hexagonal tantalum indium boride Ta3InB2 in P63/mmc, molybdenum-for-tantalum substitution (3-fold site), 1/18 substitution; DFT-LDA; density of states within about 0.4 eV of the Fermi level 0.309 states/eV per atom
cubic WCr4Al intermetallic in F-43m, neutral interstitial helium, 24-atom supercell; HISS; density of states within about 0.4 eV of the Fermi level 0.361 states/eV per atom
orthorhombic HfTiPd4 intermetallic in Cmmm; DFT-LDA; density of states within about 0.4 eV of the Fermi level 0.607 states/eV per atom; energy of mixing from TiPd2 and HfPd2 in the I4/mmm structure 12.07 meV/atom
orthorhombic strontium silver copper phosphide Sr2AgCu3P4 in C222, gold-for-copper substitution (5-fold site), 1/9 substitution; r2SCAN meta-GGA; density of states within about 0.4 eV of the Fermi level 0.333 states/eV per atom
tetragonal rubidium silver fluoride RbAgF3 in I4/mcm, oxygen-for-fluorine substitution (site 2 of 2), doped with 16.7% oxygen; GGA-PBEsol; density of states within about 0.4 eV of the Fermi level 0.366 states/eV per atom
fluorite-type PtAl2 in Fm-3m, Li substituting for Al, 1 in 16; r2SCAN+rVV10; density of states within about 0.4 eV of the Fermi level 0.376 states/eV per atom
orthorhombic calcium niobium oxide CaNb3O6 in Immm, selenium-for-oxygen substitution (site 3 of 3), 1/24 substitution; WC; density of states within about 0.4 eV of the Fermi level 0.344 states/eV per atom
orthorhombic Sr2Mg2GaSn intermetallic in Pmc21; GGA-PBEsol; density of states within about 0.4 eV of the Fermi level 0.497 states/eV per atom; energy of mixing from SrMgSn and SrMgGa in the Pnma structure 6.960 meV/atom
rhombohedral Pt3Cu5 intermetallic in R-3m; r2SCAN+SOC; density of states within about 0.4 eV of the Fermi level 0.496 states/eV per atom
hexagonal ZrHfCS in P-6m2, nitrogen-for-carbon substitution, 1/8 substitution; GGA-PBEsol; density of states within about 0.4 eV of the Fermi level 0.239 states/eV per atom
trigonal tantalum tungsten molybdenum phosphide Ta3W2Mo2P7 in P3m1, neutral vacancy on the phosphorus sublattice (site 1 of 7), 42-atom supercell; HISS; density of states within about 0.4 eV of the Fermi level 0.317 states/eV per atom
monoclinic Zr8N3O2 in C2/m, hafnium-for-zirconium substitution (next to 2 N and 2 O), 1/16 substitution; GAM; density of states within about 0.4 eV of the Fermi level 0.511 states/eV per atom